Bi2CuAlS5 [P21/m] | r2SCAN+rVV10 | ρ: 5.39 g/cm3 | ΔE vs. competing phases: 103 meV per atom | cohesive energy E_c: 3.73 eV/atom
triclinic Cu3GaO3 [P1, No. 1] | r²SCAN | ρ: 6.74 g/cm3 | ΔE vs. competing phases: 50 meV per atom | cohesive energy E_c: 4.33 eV/atom | Fermi-level density of states: 0.10 per eV per atom